- antiperovskite La3AlN (space group Pm-3m), DFT-r2SCAN optimised crystal structure: r2SCAN meta-GGA (remark: without dispersion, so weakly bound layers or chains may lie too far apart) average Fermi velocity 4.95 ×10⁵ m/s
- cubic diamond (C), substitutional Ni atom, total magnetic moment 0 μB for q = +2 and 1 μB for q = +1: HSE06 hybrid DFT (remark: such barriers missed their lab check, and real ones can be far lower) classical hole capture barrier at charge +1 from the configuration coordinate diagram 0.00 eV, Marcus barrier for hole capture in charge state +1 0.00 eV